Calculations on a sheet of InGaS2 (two layers, turned 180°, S over Ga) with HSE06@PBE yield a computed Eg of 2.24 eV.

Calculations on trigonal WMoSeSTe2 (space group P3m1, #156) (m/n superlattice, m = 1, n = 1) with PBE+D3(BJ) yield a volume of 21.1 Å³/atom.

Calculations on a nanosheet of MnBi2Te4 (parallel-stacked bilayer, Te on top of Bi) with PBE+D3(BJ) yield an E_vac − E_VBM of 4.57 eV.

With PBE+D3(BJ), we obtain for a nanosheet of InS (parallel bilayer, S-on-S stacking) a computed Eg of 1.58 eV.